compound  symmetry  case  theory  remark  result  experiment
CsCl-type AgLa  #221  +1% (001) biaxial strain  PBE  -  lowest zone-center optical phonon frequency (negative if imaginary) 91.98 1/cm  -
Co₅Ni₂Cu  #156  using the Co₅Ag₂Cu cell parameters  PBEsol  -  magnetic moment 1.21 μB/atom  -
AuCu₂Sn  #187  -  rSCAN  doubtful: it includes the strain energy of another functional's geometry  E_f 0.12 eV/atom  -
Mn6IrNi  P4/mmm  -  LDA  -  cell volume per atom 10.6 Å3/atom  -
PZT 50/50  #160  +1% (0001) biaxial strain  LDA  -  directional harmonic mean hole mass ⟨1/mh*⟩⁻¹ 0.633 mₑ  -
Cd₃ZnTe₂Se₂  #35  uniaxially strained by +1.5% along [010], zero transverse strain  PET-OMAD-S (machine-learned potential)  -  E(ε) − E(0) 1.538 meV per atom; uniaxial stress (tension positive) 1.100 GPa  -
CsTlOs4O12  I-4m2  -  r2SCAN  -  cell volume per atom 14.3 Å3/atom  -
Pd₂Ni₂GeSi₃  #6  -0.75% (001) biaxial strain  PBE  -  electronic density of states near the Fermi level (within about 0.2 eV) 0.339 states/eV per atom  -
Zn₂ScAl₃O₈  #8  -  PBE  -  E_f -2.58 eV/atom  -
KLiH2O2  Pm  -3% biaxial strain in the (100) plane  PBE  -  cell volume per atom 12.9 Å3/atom  -
stannic oxide  #227  -  HSE06@PBE  -  theoretical direct band gap 3.508 eV  SnO2 (P42/mnm): band gap = 3.6 eV (bulk)
Sr₂HfMoN₄  #12  -  SevenNet-l3i5 (machine-learned potential)  -  K0 151 GPa  -
ZrMoGeSi₃  #38  -  PBEsol  -  ρ 6.319 g/cm3; mean nearest-neighbour (NN) spacing 2.692 angstrom; lattice parameter a 4.646 angstrom; cell length b 4.692 angstrom; c 8.294 angstrom; average Zr-site bond length (10 nearest neighbors) 2.730 angstrom  -
InAlSbAs  #25  -  PBE  -  E_f -0.22 eV/atom  -
molybdenum diphosphide  #12  +2% [010] uniaxial strain  r2SCAN  -  electronic density of states near the Fermi level (within about 0.2 eV) 0.245 states/eV per atom  -
defect chalcopyrite cadmium gallium selenide  -  -0.75% (110) biaxial strain  SCAN  -  theoretical bandgap energy 1.81 eV  unstrained CdGa2Se4 (defect chalcopyrite, I-4): band gap = 2.43 eV (298 K)
Mo₂GaC MAX phase  -  -2.4% [11̄00] uniaxial strain  r2SCAN  -  electronic density of states near the Fermi level (within about 0.2 eV) 0.510 states/eV per atom  -
Sc₂TiSiO₇  #8  -  PBE  -  E_f -3.23 eV/atom  -
TiSiN₂O  #4  +3% (001) biaxial strain  MS2  -  theoretical direct band gap 2.698 eV  -
HfTiSe4  P-4m2  at 2 GPa  PET-OMAD-S (machine-learned potential)  -  cell volume per atom 21.4 Å3/atom  -
AuZn₃  #221  -  PBEsol  -  E_f -0.15 eV/atom  AuZn3 (Pm-3n): formation enthalpy = -93.8 kJ/mol (298 K)
HfZrTi₂Se₈  #156  +2% biaxial strain parallel to (0001), zero out-of-plane strain  r2SCAN+D3(BJ)  -  mean nearest-neighbour (NN) spacing 2.633 angstrom; minimum distance from Ti to its nearest neighbors 2.594 angstrom; distance from Ti to its farthest first-shell neighbor 2.594 angstrom  -
L11 NiCu  #166  -  EAM (force field)  -  cell volume per atom 11.3 Å3/atom  -
GeSi₂N₄  #6  -  GFN1-xTB (tight binding)  -  average electron effective mass 0.88 mₑ  -